First-principles data

Q: What does DFT (r2SCAN) give for (001) cleavage of tetragonal Pt2Si (diplatinum silicide) in I4/mmm, tetragonal (for a stepped cleave in a cell measuring 5.58 by 5.58 Å) (remark: not checked against measurements)?
A: The relaxed work of separation W_sep for the lowest-energy structure found with r2SCAN (both surfaces combined) is 3.07 J/m^2.

Q: What does DFT (r2SCAN) give for cleavage through a sheet of P on Rh sites in the (111) plane of Rh in Fm-3m (4.0 P per nm² or 1 per 4 primitive cells of the plane, neutral cell, cut between atomic planes 2.19 Å apart) (remark: not checked against measurements)?
A: The relaxed work of separation W_sep (both surfaces combined) is 3.68 J/m^2.

Task: estimate the DFT (r2SCAN) result for cleavage along a (111) plane doped with Cr at Ir sites in cubic Ir (iridium) in Fm-3m, cubic (Cr coverage 3.91 atoms nm⁻² or 1 per 4 primitive 1×1 cells, no net cell charge, cleavage through a 2.22 Å interlayer gap) (remark: not checked against measurements; r2SCAN probably overstates the clean faces' magnetism).
Answer: relaxed work of separation W_sep (both surfaces combined) 5.22 J/m^2

Task: estimate the r2SCAN+rVV10 on r2SCAN geometries result for cleavage through a sheet of Ni on Cu sites in the (100) plane of Cu in Fm-3m (3.92 Ni per nm² or 1 per 4 primitive cells of the plane, neutral cell, cut between atomic planes 1.79 Å apart) (remark: not checked against measurements).
Answer: relaxed work of separation W_sep (both surfaces combined) 4.32 J/m^2

Q: What does r2SCAN+rVV10 on r2SCAN geometries give for cleavage along a (100) plane doped with Pt at Mo sites in cubic Mo (molybdenum) in Im-3m, cubic (Pt coverage 2.52 atoms nm⁻² or 1 per 4 primitive 1×1 cells, no net cell charge, cleavage through a 1.58 Å interlayer gap) (remark: not checked against measurements; r2SCAN probably overstates the clean faces' magnetism)?
A: The relaxed work of separation W_sep (both surfaces combined) is 6.59 J/m^2.